Calculated properties

compound & symmetry & functional & remark & formation energy [eV/atom] \\
\hline
Ag2ZnPbS4 & I-4 & r²SCAN+SOC & doubtful: it includes the strain energy of another functional's geometry & -0.37 \\